Calculations on the β-AlxIn1−xGaO3 (x = 0.75)–β-(AlxGa1−x)2O3 (x = 0.375) heterointerface grown on β-Ga2O3(−201) with a dielectric-dependent hybrid with spin–orbit coupling yield a conduction band offset E_c(β-Al0.75Ga1.25O3) − E_c(β-Al0.75In0.25GaO3) of 0.045 eV, a calculated band gap of β-Al0.75In0.25GaO3 of 5.527 eV and a calculated band gap of β-Al0.75Ga1.25O3 of 5.731 eV.
Calculations on Li-terminated LiAlO2(101) covered by W(110) with r2SCAN+rVV10 with HSE06 band edges yield an electron barrier height of 1.62 eV.